* selenium monosulfide (P212121): M05 calculated widest gap near the Fermi level 3.075 eV, calculated gap between filled and empty levels 3.075 eV
* YHBrI (P-6m2), La substituting for Y (site 2 of 2), 1 in 8: DFT-LDA (remark: doubtful: it includes the strain energy of another functional's geometry) substitution energy 0.07 eV